Calculated properties

HSE06 on r2SCAN geometries gives an O atom (bonded to 2 In and 1 Ga; 3.76 Å from the defect) at interstitial H (charge -1; as a hydroxyl; nearest metals In at 2.6 Å, Zn at 2.6 Å, Ga at 2.7 Å, Ga at 2.8 Å and In at 3.0 Å) in amorphous InGaZnO4 (remark: such values missed their lab check; a learned potential made the glass; metals trap two of the electrons, and in HSE06 such forms are almost never as stable as charge +1; includes a lasting rearrangement of the glass) a ¹⁷O quadrupole coupling constant (C_Q) of -5.19 MHz.

r2SCAN gives an O atom (bonded to 1 In and 3 Zn; 3.30 Å from the defect) at an O vacancy (charge 0; the missing O was bonded to 2 Ga and 1 Zn; nearest metals Ga at 1.3 Å, Ga at 1.7 Å, Zn at 2.3 Å, Ga at 3.1 Å and Zn at 3.1 Å) in amorphous In-Ga-Zn-O (In:Ga:Zn = 1:3:6) (remark: such values missed their lab check; a learned potential made the glass) a ¹⁷O quadrupole coupling constant (C_Q) of 1.61 MHz and a quadrupolar asymmetry parameter η_Q of 0.47.